We ran HSE06 on Ca2In2O5 (Pnma) and found that its calculated smallest valence-to-conduction band separation at the same k-point is 2.68 eV.